According to G₀W₀@r2SCAN, LiCa2IO6 (space group R-3) has a computed smallest vertical QP gap minus fundamental QP gap (G₀W₀ without e–h interaction) of 0.16 eV. At the G₀W₀@r2SCAN level, K3PdF5 (space group Pnma) shows a computed smallest vertical QP gap minus fundamental QP gap (G₀W₀ without e–h interaction) of 0.07 eV. At the G₀W₀@r2SCAN level, K2BaBr4 (space group I-42d) shows a computed smallest vertical QP gap minus fundamental QP gap (G₀W₀ without e–h interaction) of 0.03 eV. At the G₀W₀@r2SCAN level, Cs2(CN)(N3) (space group Pnma) shows a computed smallest vertical QP gap minus fundamental QP gap (G₀W₀ without e–h interaction) of 0.00 eV. At the G₀W₀@r2SCAN level, rhombohedral BaTiO3 (space group R3m) shows a computed smallest vertical QP gap minus fundamental QP gap (G₀W₀ without e–h interaction) of 0.40 eV. At the G₀W₀@r2SCAN level, double perovskite Cs2KScCl6 shows a computed smallest vertical QP gap minus fundamental QP gap (G₀W₀ without e–h interaction) of 0.00 eV. According to G₀W₀@r2SCAN, RbCl3 (space group I4/mcm) has a computed smallest vertical QP gap minus fundamental QP gap (G₀W₀ without e–h interaction) of 0.00 eV. At the G₀W₀@r2SCAN level, CsPb2Nb3O10 (space group Pmc21) shows a computed smallest vertical QP gap minus fundamental QP gap (G₀W₀ without e–h interaction) of 0.51 eV. At the G₀W₀@r2SCAN level, NaPdPCl6 (space group P-1) shows a computed smallest vertical QP gap minus fundamental QP gap (G₀W₀ without e–h interaction) of 0.04 eV. According to G₀W₀@r2SCAN, NaSiC2 (space group P-3m1) has a computed smallest vertical QP gap minus fundamental QP gap (G₀W₀ without e–h interaction) of 0.00 eV. At the G₀W₀@r2SCAN level, Sr2LuIn3O8 (space group Pmn21) shows a computed smallest vertical QP gap minus fundamental QP gap (G₀W₀ without e–h interaction) of 0.12 eV. At the G₀W₀@r2SCAN level, Ba2AgO2Cl (space group R-3m) shows a computed smallest vertical QP gap minus fundamental QP gap (G₀W₀ without e–h interaction) of 0.00 eV. At the G₀W₀@r2SCAN level, β-NaFeO2-type MgSiN2 shows a computed smallest vertical QP gap minus fundamental QP gap (G₀W₀ without e–h interaction) of 0.45 eV. At the G₀W₀@r2SCAN level, AlAsO3 (space group Pnma) shows a computed smallest vertical QP gap minus fundamental QP gap (G₀W₀ without e–h interaction) of 0.09 eV. At the G₀W₀@r2SCAN level, alpha-AgVO3 (space group C2/c) shows a computed smallest vertical QP gap minus fundamental QP gap (G₀W₀ without e–h interaction) of 0.22 eV. According to G₀W₀@r2SCAN, Sc2MoO6 (space group P-31m) has a computed smallest vertical QP gap minus fundamental QP gap (G₀W₀ without e–h interaction) of 0.00 eV. According to G₀W₀@r2SCAN, c-Na3PS4 has a computed smallest vertical QP gap minus fundamental QP gap (G₀W₀ without e–h interaction) of 0.00 eV. According to G₀W₀@r2SCAN, AlPO4 (space group C2221) has a computed smallest vertical QP gap minus fundamental QP gap (G₀W₀ without e–h interaction) of 0.00 eV. According to G₀W₀@r2SCAN, hexagonal GaS has a computed smallest vertical QP gap minus fundamental QP gap (G₀W₀ without e–h interaction) of 0.23 eV. According to G₀W₀@r2SCAN, CrO3 (space group Ama2) has a computed smallest vertical QP gap minus fundamental QP gap (G₀W₀ without e–h interaction) of 0.08 eV. According to G₀W₀@r2SCAN, KAlMo2O8 (space group R-3) has a computed smallest vertical QP gap minus fundamental QP gap (G₀W₀ without e–h interaction) of 0.00 eV. At the G₀W₀@r2SCAN level, CdZn(SCN)4 (space group I-4) shows a computed smallest vertical QP gap minus fundamental QP gap (G₀W₀ without e–h interaction) of 0.18 eV. According to G₀W₀@r2SCAN, corundum-type Mg4Ta2O9 (space group P-3c1) has a computed smallest vertical QP gap minus fundamental QP gap (G₀W₀ without e–h interaction) of 0.00 eV. At the G₀W₀@r2SCAN level, LiPb2Br5 (space group C2/c) shows a computed smallest vertical QP gap minus fundamental QP gap (G₀W₀ without e–h interaction) of 0.14 eV. At the G₀W₀@r2SCAN level, ScTaO3F2 (space group Pba2) shows a computed smallest vertical QP gap minus fundamental QP gap (G₀W₀ without e–h interaction) of 0.77 eV. At the G₀W₀@r2SCAN level, Mg2Ga2O5 (space group P21) shows a computed smallest vertical QP gap minus fundamental QP gap (G₀W₀ without e–h interaction) of 0.13 eV.